Simulation summary

Compound & Symmetry & System & Method & Remark & Result \\
\hline
reaction HI* → H* + I* on N-terminated ε-TaN(10-11) & - & - & optB88-vdW//rev-vdW-DF2 & not checked against measurements & reaction energy (each species adsorbed separately) -2.54 eV \\
gaseous MoH6⁺ & - & doublet, rearranged, cation of: molybdenum hexahydride & ωB97X-D3(BJ) & - & shortest Mo-H distance 1.755 Å \\
V_OH defect (one H inside an O vacancy) in a-In-Ga-Zn-O with In:Ga:Zn = 1:3:2 & - & - & HSE06 (relaxed in HSE06) & a learned potential made the glass; not checked against measurements & standard deviation over sites of the lowest single-hop barrier (charge +1, from H on metal to a hydroxyl) 0.21 eV; standard deviation over sites of the lowest single-hop barrier (charge +1, H moves among the metals) 0.81 eV \\
hydrogen abstraction from N$_2$H$_4$* by acac*, yielding NH$_2$NH* and Hacac*, on Ru(10$\bar{1}$5) & - & Hacac: acetylacetone (enol), acac: acetylacetonate & r2SCAN+rVV10//rev-vdW-DF2 & not checked against measurements & reaction energy (each species adsorbed separately) 0.04 eV \\
gas-phase dissociative electron attachment e⁻ + SbH2(NHMe) → SbH(NHMe)⁻ + H & - & - & ωB97M-V//ωB97X-D3(BJ) & not checked against measurements & thermochemical threshold energy at 0 K 1.59 eV \\
β-Si$_3$N$_4$(0001) surface bearing 6.0 OH and 6.0 NH per square nanometer & - & ordered monolayer of the silanetriol C2H8O3Si (O-H* + R-Si(OH)3 → O-Si(OH)2R* + H2O, R = ethyl), surface density 2 molecules per nm², 1 in each cell & rev-vdW-DF2 & this kind of calculation missed its lab check; such changes were mostly too negative; the silanes aren't cross-linked & change in work function on coating (the step in the vacuum level, with no band bending) -0.82 eV \\
amorphous indium gallium zinc oxide with an atomic ratio of In:Ga:Zn = 1:2:1 & - & O atom (bonded to 1 In, 2 Ga and 1 Zn; 3.02 Å from the defect) at interstitial H (charge +1; as a hydroxyl; nearest metals Zn at 2.4 Å, Zn at 2.5 Å, Zn at 2.7 Å, Ga at 3.1 Å and Ga at 3.1 Å) & HSE06 on r2SCAN geometries & such values missed their lab check; a learned potential made the glass & quadrupole coupling C_Q of ¹⁷O -0.60 MHz \\
CH$_3$NC(CH$_3$)NCH adsorbate on the Al/Rh-terminated RhAl(110) facet & - & - & rev-vdW-DF2 & - & net Bader charge on the adsorbate -0.97 e; work function change on adsorption (one adsorbate per 1.01 nm²) -1.47 eV; highest harmonic wavenumber of the adsorbate 3064 cm-1 \\
InGaZnO$_4$ (amorphous, low density, 5.53 g/cm³) & - & O atom (bonded to 1 In and 3 Zn at 1.94 to 2.12 Å), pristine, quenched model 7 & LAK on r2SCAN geometries & such values missed their lab check; a learned potential made the glass & quadrupole coupling C_Q of ¹⁷O 3.14 MHz \\
W native oxide, modeled as a-WO$_3$ with 4.1 OH/nm² & - & reaction [C4H12NSi]H* + MoCl5 → [C4H12NSi]MoCl4* + HCl at a full inhibitor layer of bis(dimethylamino)dimethylsilane (bound by SiMe2(NMe2)2 + 2 H* → SiC4H13N* + C2H7N; 2.0 per nm²), less one molecule per cell,, supercell area 1.46 nm², p$_{gas}$ = 10 Pa & transition-state theory on rev-vdW-DF2//r2SCAN+rVV10 & not checked against measurements; from a constrained structure, not a true saddle; one patch of a glass that a learned potential made; with estimated vibrations & log10 of the net rate per site in s⁻¹, ignoring competing reactions (250 °C) -20.1; log10 of the net rate per site in s⁻¹, ignoring competing reactions (400 °C) -14.7; log10 of the net rate per site in s⁻¹, ignoring competing reactions (550 °C) -12.0 \\
clean Re(0001) & - & surface Re atom (bonded to 9 Re; level with the surface's top heavy atom; one of 16 alike) & r2SCAN on r2SCAN+rVV10 geometries & - & Bader charge of Re (ground state) -0.07 e; Bader charge of Re (with the core hole, counting its charge) -0.53 e \\
HfF4(100) with one added HfF4 unit & - & reaction Hf(CH3)2* + 2 F* → HfF2(CH3)2(g) at the added Hf atom (originally bonded to 6 F), 1.52 nm² cell & HSE06-D3(BJ)//r2SCAN+rVV10 & not checked against measurements & desorption energy of the etch product 1.46 eV \\
monoclinic HfO2 & P21/c & Tc on Hf's site, net spin 0 μB at charge -3 and 1 μB at charge -4, in a metastable form at charge -3 & DD-r2SCAN & one charge is never the lowest (negative U); a lower electronic state was found & mass-weighted displacement ΔQ between the charge states (-3/-4) 3.13 amu^½ Å; largest displacement of an atom between the charge states (-3/-4) 0.18 Å \\
substitutional Ru at the Ir site 0.3 Å below the Al/Ir-terminated IrAl(110) surface & - & - & RPBE on rescaled rev-vdW-DF2 geometries & the same calculation in rev-vdW-DF2 missed its lab check on pure metals & substitution energy (Ru taken from solid Ru, Ir returned to solid Ir) 0.72 eV; segregation energy (from the like site 4.4 Å deep, negative if this site is favored) 0.57 eV \\
densified a-SiO$_2$ & - & one HCl molecule, most stable location in one simulation box, center-to-nearest-atom distance in undisturbed glass: 2.78 Å, shortest contact: H···O 1.84 Å & rev-vdW-DF2 on r2SCAN+rVV10 geometries & not checked against measurements; the glass is a bond-switching model; for the intact gas, which may also react with the glass & solution energy (from the free gas, negative if bound) 0.14 eV \\
beta-Ga$_2$O$_3$ & - & (H$_{i}$–Mg$_{Ga}$) defect complex, charge 0, on the Ga site with 6 O at 1.94 to 2.07 Å, atom: Mg with 6 O at 1.97 to 2.19 Å, part of the defect & PBEsol ΔSCF on r2SCAN geometries & such values missed their lab check, which had only other elements; the frozen core may make Mg's shifts 10 to 20% too large & core-level Mg 2p binding-energy shift (relative to Mg on Ga's site at charge -1) 0.71 eV \\